Simulation summary

Mg2SrH6 (P-31m) / PBEsol / energy of formation: -0.3 eV/atom
VTaSi (P-62m) / MS2 (remark: doubtful: it includes the strain energy of another functional's geometry) / energy of formation: -0.5 eV/atom
Cu2AgCo (R3m) / PBEsol / energy of formation: 0.2 eV/atom
Y4S3O4 (Amm2) / TM (remark: doubtful: it includes the strain energy of another functional's geometry) / energy of formation: -3.0 eV/atom
Pb2SSe (Fmmm) / LDA+SOC (remark: doubtful: it includes the strain energy of another functional's geometry) / energy of formation: -0.5 eV/atom
RbCsC2O2 (Cmcm) / r²SCAN / energy of formation: -1.0 eV/atom
Ba6PN2 (C2/m) / TM (remark: doubtful: it includes the strain energy of another functional's geometry) / energy of formation: -0.6 eV/atom
K4Sr3CdBi4 (I-42m) / r²SCAN / energy of formation: -0.7 eV/atom